First-principles data

ZrTi3Co2Ni2Ge4 [Pm], at 1.5 GPa by DFT-PBEsol → density of states within about 0.4 eV of the Fermi level 0.739 states/eV per atom
tetragonal CrRh2Pb [I4/mmm], +2% (001) biaxial strain by DFT-r2SCAN → magnetic moment 0.00 μB per atom
orthorhombic TiAlRu [Pmma] by DFT-r2SCAN → volume 15.0 Å³ per atom
monoclinic TiMnTe4 [C2/m], pressurized to 4 GPa by rev-vdW-DF2 → volume 23.6 Å³ per atom
tetragonal Sc3Ag2 [I4/mmm] by PET-OMat-S (machine-learned potential) → shear modulus (Hill average) 30.68 GPa, Young's modulus (Hill average) 79.82 GPa, elastic constant C11 93.59 GPa, elastic constant C12 52.58 GPa, elastic constant C13 57.78 GPa, elastic constant C33 78.72 GPa
orthorhombic Rh5Cu2 [Immm] by PET-OMat-S (machine-learned potential) → shear modulus (Hill average) 93.20 GPa, Young's modulus (Hill average) 244.0 GPa, Poisson's ratio (Hill average) 0.309, longitudinal speed of sound in a polycrystal 5.469 km/s, transverse speed of sound in a polycrystal 2.877 km/s, elastic Debye temperature 402.1 K
rhombohedral NaScS2 [R-3m], uniaxially strained by +3% along [11-20] by DFT-PBEsol → volume 20.0 Å³ per atom
orthorhombic NaGaSe2 [Ibam] by SCAN (remark: doubtful: it includes the strain energy of another functional's geometry) → formation energy -0.95 eV per atom
cubic cobalt (Co) [Pm-3n] by DFT-PBEsol → density of states within about 0.2 eV of the Fermi level 1.186 states/eV per atom, spin polarisation near the Fermi level -76.12 %, largest spin moment on one atom 1.683 μB; vs experiment: Co (P63/mmc): ordered moment = 1.72 μB (for Co, 0 K, neutron diffraction)
rhombohedral Ga5Al2P4Sb3 [R3m], +1.2% (10-10) biaxial strain by DFT-PBEsol → energy relative to the unstrained cell 2.694 meV/atom, mean in-plane stress, positive in tension 1.501 GPa
trigonal ordered In0.25Sc0.25Al0.5N [P3m1], in the InGaAl2N4 lattice by GW (G0W0@HSE06) → calculated band gap 3.22 eV
MnFe3Pd3Ni [Pmm2], +2.4% biaxial strain in the (001) plane by DFT-r2SCAN (remark: doubtful: the average over energy may be far from the value at the Fermi level itself, and can even change the other way) → density of states within about 0.2 eV of the Fermi level 0.595 states/eV per atom